Crystal	System	Functional	Remark	Result
amorphous In-Ga oxide (In:Ga = 3:1)	In atom (bonded to 5 O at 2.07 to 2.32 Å) (the lower in coupling of 2 such), defect-free, quenched sample 4	r²SCAN with semicore states	such values missed their lab check, which had only other elements; a learned potential made the glass	QCC C_Q for In-115 -216 MHz
symmetric cleavage of the isolated [GaH3]2 dimer into two neutral GaH3 units	-	ωB97M-V//ωB97X-D3(BJ)	not checked against measurements	bond dissociation energy at 0 K 0.97 eV